Simulation summary

Compound, Space group, Case, Theory, Remark, Result
bixbyite In2O3, -, "pair made of a nitrogen substitutional on oxygen and a tin substitutional on indium, charge +1, spin 1/2, on the In site with 6 O at a mean 2.18 Å, about C1 symmetry, nucleus: O with 4 In at 2.16 to 2.23 Å, 2.81 Å from the atom with the most spin", PBEsol on HSE06 geometries, -, isotropic ¹⁷O hyperfine coupling a -8.18 MHz; axial ¹⁷O hyperfine coupling b (A∥ = a + 2b) -12.3 MHz; quadrupole coupling eQVzz/h of ¹⁷O 0.64 MHz; net spin on the atom (in its Voronoi cell) 0.075 electrons
ordered Hf0.5Zr0.5O2, No. 7, "pair made of a tungsten substitutional on hafnium and a vacant oxygen site, polar orthorhombic phase, Hf and Zr in alternate (001) planes, charge 0, spin 1, on the O site with 2 Hf and 2 Zr at a mean 2.19 Å, about C1 symmetry, nucleus: O with 1 Hf at 2.14 Å, 2 Zr at 2.15 to 2.21 Å and 1 W at 2.17 Å, 2.17 Å from the atom with the most spin", DD-PBE0 on HSE06 geometries, -, isotropic ¹⁷O hyperfine coupling a 3.04 MHz; axial ¹⁷O hyperfine coupling b (A∥ = a + 2b) 1.82 MHz; quadrupole coupling eQVzz/h of ¹⁷O -2.98 MHz; net spin on the atom (in its Voronoi cell) 0.056 electrons
α-quartz GeO2, No. 152, "sulfur substitutional on oxygen, charge +1, spin 1/2, about C1 symmetry, nucleus: O with 2 Ge at 1.74 to 1.75 Å, 2.98 Å from the atom with the most spin", HSE06 hybrid DFT, "a lower, rearranged state exists", isotropic ¹⁷O hyperfine coupling a -9.82 MHz; axial ¹⁷O hyperfine coupling b (A∥ = a + 2b) -4.67 MHz; quadrupole coupling eQVzz/h of ¹⁷O -7.41 MHz; field-gradient asymmetry η 0.52; net spin on the atom (in its Voronoi cell) 0.028 electrons; net s spin on the atom (in its PAW sphere) 0.001 electrons
monoclinic HfO2, P21/c, "F on O's site next to Lu on Hf's site, charge -1, spin 1/2, on the O site with 3 Hf at a mean 2.08 Å, about C1 symmetry, nucleus: O with 4 Hf at 2.12 to 2.29 Å, 2.13 Å from the atom with the most spin", r2SCAN on HSE06 geometries, in a test radical the isotropic part was over 25% off the all-electron value, isotropic ¹⁷O hyperfine coupling a -9.61 MHz; axial ¹⁷O hyperfine coupling b (A∥ = a + 2b) -6.96 MHz
monoclinic ZrO2, -, "pair made of an aluminum substitutional on zirconium and a germanium substitutional on zirconium, charge 0, spin 1/2, about C1 symmetry, nucleus: O with 1 Al at 1.88 Å and 2 Zr at 2.02 to 2.15 Å, 2.61 Å from the atom with the most spin", DD-PBE0 on HSE06 geometries, "a lower, rearranged state exists", isotropic ¹⁷O hyperfine coupling a -2.32 MHz; axial ¹⁷O hyperfine coupling b (A∥ = a + 2b) -3.60 MHz; quadrupole coupling eQVzz/h of ¹⁷O -0.94 MHz; net spin on the atom (in its Voronoi cell) 0.018 electrons
sapphire (Al2O3), -, "pair made of a carbon substitutional on aluminum and a zinc substitutional on aluminum, charge +2, spin 1, about C1 symmetry, nucleus: O with 3 Al at 1.86 to 2.06 Å, 2.73 Å from the atom with the most spin", HSE06 hybrid DFT, -, isotropic ¹⁷O hyperfine coupling a -24.9 MHz; axial ¹⁷O hyperfine coupling b (A∥ = a + 2b) -59.1 MHz; quadrupole coupling eQVzz/h of ¹⁷O -12.3 MHz; field-gradient asymmetry η 0.22; net spin on the atom (in its Voronoi cell) 0.759 electrons; net s spin on the atom (in its PAW sphere) 0.012 electrons
zircon (ZrSiO4), -, "pair made of a lanthanum substitutional on zirconium and a vacant oxygen site, charge +2, spin 1/2, about C1 symmetry, nucleus: O with 1 Si at 1.64 Å and 2 Zr at 2.13 to 2.28 Å, 2.7 Å from the atom with the most spin", PBEsol on HSE06 geometries, the defect's images may have set the spin's place, isotropic ¹⁷O hyperfine coupling a -4.09 MHz; axial ¹⁷O hyperfine coupling b (A∥ = a + 2b) -2.74 MHz; quadrupole coupling eQVzz/h of ¹⁷O 2.91 MHz; net spin on the atom (in its Voronoi cell) 0.016 electrons
beta-Ga2O3, No. 12, "pair made of a hafnium substitutional on gallium and a magnesium substitutional on gallium, charge +1, spin 1/2, on the Ga site with 6 O at a mean 2.00 Å and the Ga site with 6 O at a mean 2.00 Å, about C1 symmetry, nucleus: O with 3 Ga at 1.84 to 1.96 Å, 3.03 Å from the atom with the most spin", r2SCAN on HSE06 geometries, in a test radical the isotropic part was over 25% off the all-electron value, isotropic ¹⁷O hyperfine coupling a -7.22 MHz; axial ¹⁷O hyperfine coupling b (A∥ = a + 2b) -7.40 MHz
hafnon (HfSiO4), -, "copper substitutional on hafnium, charge -2, spin 1/2, about C2v symmetry, nucleus: O with 1 Si at 1.63 Å and 2 Hf at 2.10 to 2.31 Å, 4.52 Å from the atom with the most spin, mean of 2 alike", PBEsol on HSE06 geometries, -, isotropic ¹⁷O hyperfine coupling a -2.69 MHz; axial ¹⁷O hyperfine coupling b (A∥ = a + 2b) -1.44 MHz; quadrupole coupling eQVzz/h of ¹⁷O -2.69 MHz; net spin on the atom (in its Voronoi cell) 0.008 electrons
rutile SnO2, -, "molybdenum substitutional on tin, charge +1, spin 1/2, about D2h symmetry, nucleus: O with 1 Mo at 1.95 Å and 2 Sn at 2.15 Å, 1.95 Å from the atom with the most spin, mean of 2 alike", PBEsol on HSE06 geometries, -, isotropic ¹⁷O hyperfine coupling a -0.74 MHz; axial ¹⁷O hyperfine coupling b (A∥ = a + 2b) 1.44 MHz; quadrupole coupling eQVzz/h of ¹⁷O 3.45 MHz; net spin on the atom (in its Voronoi cell) -0.006 electrons
α-quartz SiO2, P3221, "P on Si's site next to S on O's site, charge 0, spin 1/2, about C1 symmetry, nucleus: O with 1 P at 1.59 Å and 1 Si at 1.63 Å, 1.59 Å from the atom with the most spin", HSE06 hybrid DFT, this charge is never the stable one, isotropic ¹⁷O hyperfine coupling a -21.0 MHz; axial ¹⁷O hyperfine coupling b (A∥ = a + 2b) -2.25 MHz; quadrupole coupling eQVzz/h of ¹⁷O -7.63 MHz; field-gradient asymmetry η 0.28; net spin on the atom (in its Voronoi cell) 0.014 electrons; net s spin on the atom (in its PAW sphere) 0.002 electrons
hexagonal La2O3, P-3m1, "vacancy of O next to interstitial H, charge -3, spin 1, on the O site with 4 La at a mean 2.39 Å, about C3v symmetry, nucleus: O with 4 La at 2.34 to 2.43 Å, 2.39 Å from the atom with the most spin, mean of 6 alike", DD-PBE0 on HSE06 geometries, not fully relaxed, isotropic ¹⁷O hyperfine coupling a -1.26 MHz; axial ¹⁷O hyperfine coupling b (A∥ = a + 2b) -0.90 MHz; quadrupole coupling eQVzz/h of ¹⁷O 0.64 MHz; net spin on the atom (in its Voronoi cell) 0.046 electrons
InGaZnO4, No. 10, "cobalt substitutional on gallium, Ga and Zn ordered in rows, charge -1, spin 3/2, about Cs symmetry, nucleus: O with 1 Co at 2.02 Å and 3 In at 2.16 to 2.19 Å, 2.02 Å from the atom with the most spin", HSE06 hybrid DFT, -, isotropic ¹⁷O hyperfine coupling a -14.7 MHz; axial ¹⁷O hyperfine coupling b (A∥ = a + 2b) -2.09 MHz; quadrupole coupling eQVzz/h of ¹⁷O 0.56 MHz; field-gradient asymmetry η 0.77; net spin on the atom (in its Voronoi cell) 0.047 electrons; net s spin on the atom (in its PAW sphere) 0.005 electrons
anatase TiO2, No. 141, "pair made of a nitrogen substitutional on oxygen and a nitrogen substitutional on oxygen, charge +1, spin 1/2, about Cs symmetry, nucleus: O with 3 Ti at 1.93 to 1.95 Å, 3.08 Å from the atom with the most spin, mean of 2 alike", HSE06 hybrid DFT, this charge is never the stable one, isotropic ¹⁷O hyperfine coupling a -1.70 MHz; axial ¹⁷O hyperfine coupling b (A∥ = a + 2b) -1.00 MHz; quadrupole coupling eQVzz/h of ¹⁷O -1.11 MHz; field-gradient asymmetry η 0.57; net spin on the atom (in its Voronoi cell) 0.007 electrons; net p spin on the atom (in its PAW sphere) 0.004 electrons
C-type Y2O3, -, "pair made of a hydrogen interstitial defect and a native oxygen interstitial, charge 0, spin 1/2, about C1 symmetry, nucleus: O with 4 Y at 2.25 to 2.30 Å, 2.77 Å from the atom with the most spin", DD-PBE0 on HSE06 geometries, this charge is never the stable one, isotropic ¹⁷O hyperfine coupling a -6.94 MHz; axial ¹⁷O hyperfine coupling b (A∥ = a + 2b) -5.46 MHz; quadrupole coupling eQVzz/h of ¹⁷O -0.82 MHz; net spin on the atom (in its Voronoi cell) 0.030 electrons
wurtzite ZnO, No. 186, "rhenium substitutional on zinc, charge +3, spin 1, about C3v symmetry, nucleus: O with 3 Zn at 1.98 to 1.99 Å and 1 Re at 2.10 Å, 2.1 Å from the atom with the most spin", DD-PBE0 on HSE06 geometries, -, isotropic ¹⁷O hyperfine coupling a 2.22 MHz; axial ¹⁷O hyperfine coupling b (A∥ = a + 2b) 1.76 MHz; quadrupole coupling eQVzz/h of ¹⁷O -1.22 MHz; net spin on the atom (in its Voronoi cell) 0.038 electrons
tetragonal SrTiO3, -, "pair made of an aluminum substitutional on titanium and a hydrogen interstitial defect, charge +1, spin 1/2, about C1 symmetry, nucleus: O with 1 H at 1.82 Å, 1 Al at 1.89 Å, 1 Ti at 2.22 Å and 3 Sr at 2.71 to 2.86 Å, 2.37 Å from the atom with the most spin", DD-PBE0 on HSE06 geometries, some of the distortion may be the host's own, isotropic ¹⁷O hyperfine coupling a -38.0 MHz; axial ¹⁷O hyperfine coupling b (A∥ = a + 2b) -64.7 MHz; quadrupole coupling eQVzz/h of ¹⁷O -6.46 MHz; net spin on the atom (in its Voronoi cell) 0.412 electrons
MgO, Fm-3m, "Ti on Mg's site next to a vacancy of Mg, charge -2, spin 1, about C2v symmetry, nucleus: O with 5 Mg at 2.07 to 2.13 Å and 1 Ti at 2.21 Å, 2.21 Å from the atom with the most spin, mean of 2 alike", HSE06 hybrid DFT, -, isotropic ¹⁷O hyperfine coupling a 1.16 MHz; axial ¹⁷O hyperfine coupling b (A∥ = a + 2b) -1.51 MHz; quadrupole coupling eQVzz/h of ¹⁷O -0.33 MHz; field-gradient asymmetry η 0.80; net spin on the atom (in its Voronoi cell) 0.028 electrons; net p spin on the atom (in its PAW sphere) 0.003 electrons